{"compound": "Rb3CeV2O8", "space_group": "P-3m1, no. 164", "method": "r2SCAN+U", "energy above the convex hull [meV/atom]": 0.0, "theoretical density [g/cm3]": 4.05}
{"compound": "CuPt-ordered InGaSb2", "space_group": "R3m", "method": "r2SCAN+rVV10", "Bader volume averaged over In sites [Å³]": 26.6, "Bader volume averaged over Ga sites [Å³]": 21.7, "Bader volume averaged over Sb sites [Å³]": 38.9}
{"compound": "K2SnP2O7", "space_group": "P21/c", "method": "r²SCAN", "rigidity modulus [GPa]": 18.1, "Young's modulus (Y) [GPa]": 45.6, "Poisson's ratio σ": 0.26, "theoretical density [g/cm3]": 3.20, "bulk modulus (K) [GPa]": 30.4, "universal anisotropy factor AU": 0.64}
{"compound": "KMnFe2Br8", "space_group": "P1, no. 1", "method": "r2SCAN+U+rVV10", "mean atomic volume [Å3/atom]": 31.1}
{"compound": "Ca6As2NS", "space_group": "P21/c, no. 14", "method": "r²SCAN", "intraband plasma frequency [eV]": 0.83, "RMS Fermi velocity [×10⁵ m/s]": 1.79, "ρ·λ [×10⁻¹⁶ Ω m²]": 139, "min. plasma freq. [eV]": 0.75, "largest intraband plasma frequency [eV]": 0.94, "ρ × λ (best axis) [×10⁻¹⁶ Ω m²]": 103}
{"compound": "Mg5Au6Al", "space_group": "Immm", "method": "r²SCAN", "density of states at the Fermi level with spin-orbit coupling [per eV per atom]": 0.27}
{"compound": "MgSn(SO4)3", "space_group": "R3c", "method": "r²SCAN", "electron effective mass [mₑ]": 0.53}
{"compound": "NiPtGa2", "space_group": "C2/m, no. 12", "method": "r²SCAN", "principal component of the electric field gradient at the nickel site [×10²¹ V/m²]": -2.27, "Ni quadrupolar asymmetry parameter ηQ": 0.58, "Ni quadrupolar coupling magnitude [MHz]": 8.90, "highest ν_NQR(Ni) [MHz]": 4.69}
{"compound": "Y3Sc2Sb3", "space_group": "P63/mcm, no. 193", "method": "r2SCAN+rVV10", "mean atomic volume [Å3/atom]": 25.3}
{"compound": "Na8PbO6", "space_group": "R-3", "method": "HSE06", "computed minimum vertical gap between the valence and conduction bands [eV]": 2.75, "computed electronic band gap Eg with SOC included [eV]": 2.73, "computed spin-orbit-corrected direct band-gap energy [eV]": 2.74}
{"compound": "Na2HfGeSe4", "space_group": "P2/m, no. 10", "method": "r²SCAN", "computed spin-orbit-corrected direct band-gap energy [eV]": 0.67}
{"compound": "C8H24As6BiN2RbS12", "space_group": "R-3, no. 148", "method": "r2SCAN+rVV10", "Bader volume averaged over Rb sites [Å³]": 30.4, "Bader volume averaged over Bi sites [Å³]": 22.2, "Bader volume averaged over C sites [Å³]": 9.4, "Bader volume averaged over As sites [Å³]": 19.7, "Bader volume averaged over N sites [Å³]": 7.3, "Bader volume averaged over H sites [Å³]": 5.9}